We ran PBEsol+DMFT on the (001) surface of CsTiTe2 (C2/c) (5.9 Å film) and found that its highest long-lived on-site d-electron moment in the paramagnetic (PM) phase is 1.088 μ_B and its max. d-shell μ_inst is 1.650 μ_B.
When a Pd substitutional on Pt in YPt2Ge (P6_3/mmc, #194) (1/16 substitution) is calculated with r²SCAN+rVV10, the D(E) averaged from about 0.4 eV below to about 0.4 eV above EF is 0.364 states/eV per atom.
When Mg3Zn4Cd2Se9 (Cm, #8) is calculated with PET-MAD-S 1.6 (machine-learned potential), the heat of formation is -1.0 eV atom⁻¹.
When IrCuZnGa(100) surface (I-4m2, #119) (3.8 Å slab) is calculated with vdW-DF-C09, the D(E) averaged from about 0.2 eV below to about 0.2 eV above EF is 0.389 states/eV per atom.
When the (110) surface of AuSb (Fm-3m) (10.0 Å film) is calculated with LDA, the WF is 5.0 eV.
We ran PBEsol on a P substitutional on Te (next to 5 La and 1 Te) in La3NTe3 (C2/m, #12) (8.33% P doping) (remark: doubtful) and found that its calculated width of the largest electronic gap close to EF is 0.439 eV.
When Sb substituting for In in InS (Pnnm) (1 in 16) is calculated with optB88-vdW, the calculated width of the largest electronic gap close to EF is 0.270 eV and the calculated energy separation between the highest filled and lowest empty states is 0.270 eV. Experiment gives undoped InS (orthorhombic, Pnnm) a band gap of 2.07 eV (4.2 K).
We ran SG4 on ZrMo4(100) surface (I4/m, #87) (7.2 Å slab) and found that its WF is 4.3 eV.
When a Pb substitutional on Sn (next to 1 Ge and 3 Sn) in Sn5Ge2Si5 (Pm, #6) (1/10 substitution) is calculated with HSE06, the D(E) averaged from about 0.4 eV below to about 0.4 eV above EF is 0.074 states/eV per atom.
When YIn7 (Fm-3m, #225) is calculated with r2SCAN, the lattice parameter a is 9.366 Å.
When FrK2NbO4(100) surface (I-42m, #121) (9.7 Å slab) is calculated with HSE06, the conduction band minimum below the vacuum level is 2.1 eV.
When a (10-10)-oriented film of rubidium(I) oxide (thickness: approx. 14 Å) is calculated with HSE06, the conduction band minimum below the vacuum level is 1.1 eV.
When ScPd2In7 (I4/mmm, #139) is calculated with BEEF-vdW (remark: doubtful: it includes the strain energy of another functional's geometry), the heat of formation is -0.3 eV atom⁻¹.
When SrFe2P4 (I4/mmm, #139) is calculated with LDA, the D(E) averaged from about 0.4 eV below to about 0.4 eV above EF is 0.574 states/eV per atom.
When a (10-10)-oriented film of AuPd2InSn2 (slab thickness of about 12 Å, indexed in the ordered cell, Sn atoms nearest the surface replaced with Cu) is calculated with r2SCAN, the D(E) averaged from about 0.2 eV below to about 0.2 eV above EF is 0.386 states/eV per atom.
We ran PBEsol on the (001) surface of Ti6Co5Cu (Immm) (6.3 Å film) and found that its D(E) averaged from about 0.2 eV below to about 0.2 eV above EF is 0.916 states/eV per atom and its largest on-site spin moment is 0.000 μ_B.
We ran SOGGA on Pd5Zn6 (C2/m) and found that its D(E) averaged from about 0.4 eV below to about 0.4 eV above EF is 0.314 states/eV per atom.
We ran HSEsol on NiZnGa (Pmmm, #47) and found that its D(E) averaged from about 0.4 eV below to about 0.4 eV above EF is 0.288 states/eV per atom.
We ran PBEsol on a Pb substitutional on In (7-fold site) in Au5In3 (Cmcm, #63) (1/12 substitution) and found that its energy of substitution is 0.4 eV.
We ran SevenNet-l3i5 (machine-learned potential) on neutral H at an interstitial site in Y6RuO12 (R-3, #148) (38 atoms per supercell, pure elements as reference) and found that its defect formation energy is -1.3 eV.
We ran LDA on the (010) surface of In5AlAs3Sb3 (Amm2) (8.6 Å film) and found that its D(E) averaged from about 0.2 eV below to about 0.2 eV above EF is 0.445 states/eV per atom.
When Hf5RhSb2(101) surface (I4/mcm, #140) (12.2 Å slab) is calculated with r2SCAN, the ⟨dNN⟩ is 2.753 Å, the slab thickness between the outermost nuclei is 11.20 Å and the shortest interatomic distance is 2.537 Å.
When V3Al (Pm-3n, #223) is calculated with PBEsol, the D(E) averaged from about 0.4 eV below to about 0.4 eV above EF is 1.482 states/eV per atom, the spin polarization around the Fermi energy is -2.47 % and the largest on-site spin moment is 0.101 μ_B.
We ran HSE12s on W3CoB3 (Cmcm, #63) and found that its D(E) averaged from about 0.4 eV below to about 0.4 eV above EF is 0.303 states/eV per atom.
We ran HSEsol on MgCd2Hg2S5(100) surface (Imm2, #44) (4.1 Å slab) (remark: doubtful: it includes the strain energy of another functional's geometry) and found that its surface energy γ is 0.3 J/m2.
When the (001) surface of Mo3Pd2N (P4132) (5.1 Å film) is calculated with r2SCAN, the D(E) averaged from about 0.2 eV below to about 0.2 eV above EF is 0.973 states/eV per atom.
We ran PBEsol on a neutral In vacancy (site 2 of 4) in In4Ga2P5As (Pm) (24-atom cell) (remark: doubtful: the moment doesn't fit the electron count, so bands are partly filled on this k-mesh) and found that its calculated energy separation between the highest filled and lowest empty states is 0.000 eV.
We ran PBEsol on NpS2(001) surface (P4/nmm, #129) (22.4 Å slab) and found that its ⟨dNN⟩ is 2.758 Å, its slab thickness between the outermost nuclei is 20.41 Å and its shortest interatomic distance is 2.725 Å.
When a neutral O interstitial in anhydrous lithium hydroxide (P4/nmm, #129) (48 atoms per supercell, pure elements as reference) is calculated with r²SCAN+D4 (remark: doubtful: it includes the strain energy of another functional's geometry), the defect formation energy is 1.2 eV.
When Co8Au(001) surface (I4/mmm, #139) (7.1 Å slab) is calculated with PBEsol, the D(E) averaged from about 0.2 eV below to about 0.2 eV above EF is 1.107 states/eV per atom, the spin polarization around the Fermi energy is -74.85 % and the largest on-site spin moment is 1.862 μ_B.
We ran HSE06+D3(BJ) on Ge substituting for Te in tetradymite-type Sb2SeTe2 (R-3m) (1 in 14) (remark: doubtful: it includes the strain energy of another functional's geometry) and found that its energy of substitution is 1.4 eV.
When CaIrCoSi2(100) surface (I-4m2, #119) (4.0 Å slab) is calculated with HSE06, the D(E) averaged from about 0.2 eV below to about 0.2 eV above EF is 0.348 states/eV per atom, the spin polarization around the Fermi energy is 12.43 % and the largest on-site spin moment is 1.809 μ_B.